Computed values

formula	symmetry	theory	average on-site plus induced spin moment μs per Eu [Bohr magnetons]	average on-site plus induced spin moment μs per Ni [Bohr magnetons]
NiEuSrO2Br2	I4mm	r2SCAN+U	6.98	1.9